First-principles data

## AlN [P63mc], ordered alloy with Sn on 1 of 8 Al sites, wurtzite structure, neutral Al7SnN8 cell of symmetry P3m1, in tension along [0001], other stresses relaxed
r2SCAN results
remark: run without spin, though a magnetic state lies lower at the highest stress
length of the most stretched Al–N bond at 0% tensile strain: 1.948 Å
length of the most stretched Al–N bond at 1% tensile strain: 1.962 Å
length of the most stretched Al–N bond at 2.5% tensile strain: 1.985 Å
length of the most stretched Al–N bond at 5% tensile strain: 2.033 Å
length of the most stretched Al–N bond at 7.5% tensile strain: 2.101 Å
length of the most stretched Al–N bond at 10% tensile strain: 2.186 Å